compound & space group & system & theory & remark & conduction-band effective mass [mₑ] & observed \\
\hline
Ga4InN5 & Immm & - & PBEsol & - & 0.26 & - \\
AlSb & - & +3% biaxial strain in the (110) plane, other dimensions held & mBJ & doubtful & 0.10 & unstrained AlSb (zincblende, F-43m): electron mass = 0.39 m_e (X minimum) \\
4H-GeC & P63mc & +1% biaxial strain in the (0001) plane & GFN1-xTB (tight binding) & - & 0.34 & - \\
MoSSe & P6_3mc & -0.8% uniaxial strain along [1-100] & GFN1-xTB (tight binding) & doubtful: it relaxed to a cell whose proportions differ from the given one's by over 8% & 0.88 & - \\
KAg2PS4 & I-42m & at 2 GPa & PBEsol & - & 0.23 & - \\
CaFCl & P4/nmm & +1.5% biaxial strain in the (001) plane & optB88-vdW & - & 0.79 & - \\
ordered BaZr0.5Ti0.5O3 & P4/mmm & - & PBEsol & doubtful & 0.67 & - \\
ordered Al1.5Ga0.5Se3 & R3 & - & WC & - & 0.07 & - \\
InGa3Al2As6 & C2 & - & PBE & - & 0.04 & - \\
ordered Sc0.625Al0.375N & Pm & - & PBE & doubtful & 0.31 & - \\
NiBrI & R3m & - & PBE & - & 1.88 & - \\
GeBi2SeTe3 & R3m & - & rev-vdW-DF2 & doubtful & 0.17 & - \\
WSSe & P-6m2 & -3% biaxial strain in the (0001) plane, other dimensions held & GFN1-xTB (tight binding) & - & 0.49 & - \\
LaY2ScO6 & P3m1 & - & PBE & - & 1.44 & - \\
NaAg3Li4S4 & P-43m & - & LDA & - & 0.19 & - \\
ordered RbTa0.5Nb0.5O3 & Fm-3m & - & SCAN & - & 0.42 & - \\
TiSi3O8 & P2/m & - & r2SCAN & doubtful & 1.20 & - \\
Y2InGaO6 & P-6m2 & - & LDA & - & 0.37 & - \\
Lu2ScAlO6 & I4/m & - & r²SCAN+rVV10 & - & 0.89 & - \\
Ba2Hf2O5S & I4/mmm & -2.25% uniaxial strain along [110], other dimensions held & PBE & - & 0.42 & - \\
Hg2B2O5 & P-1 & - & PBEsol & doubtful: it relaxed to a cell whose proportions differ from the given one's by over 8% & 0.89 & - \\
ordered Ge1.5Si1.5N4 & Pm & -1% biaxial strain in the (001) plane & mBJ & - & 0.39 & - \\
AuScTi2O6 & Pmm2 & - & PBEsol & - & 0.86 & - \\
ScGaO3 & R3c & -3% uniaxial strain along [0001], other dimensions held & PBEsol & - & 0.53 & - \\
Ba2ZrPbO6 & P4/mmm & +1% biaxial strain in the (110) plane & vdW-DF-C09 & - & 0.27 & - \\
YSc2AlN4 & I-4m2 & - & PBEsol & - & 0.20 & - \\
W4S7Se & P3m1 & -1% biaxial strain in the (0001) plane & GFN1-xTB (tight binding) & - & 1.01 & - \\
ordered Sn0.2Si0.8C & P3m1 & -3% uniaxial strain along [1-100], other dimensions held & PBE & - & 0.37 & - \\
zinc-blende GaP & F-43m & +1.5% shear strain between [110] and [001] & LDA & doubtful & 0.32 & unstrained GaP (zincblende, F-43m): electron mass = 0.35 m_e \\
ordered Sn0.25Ge0.25Si0.5O2 & Imm2 & - & PBEsol & - & 0.30 & - \\
Sr2BiTaO6 & Pmm2 & on the lattice of Ca2BiTaO6 & LDA & - & 3.44 & - \\
PbMgS2 & R-3m & - & PBEsol & - & 0.29 & - \\